We ran TASK on an O vacancy with 2 N in place of 2 O beside it near the interface of amorphous HfO2 on amorphous In2O3 (1.3 Å into the amorphous In2O3 from interface 1) (remark: one site in one model; a metastable level in HSE06; the glass itself may hold the carrier; a nearby site is lower; a lower state of another sort isn't counted; the same calculation in HSE06 missed its lab check) and found that its transition level above valence band of amorphous In2O3 (+4/+3) is 0.86 eV.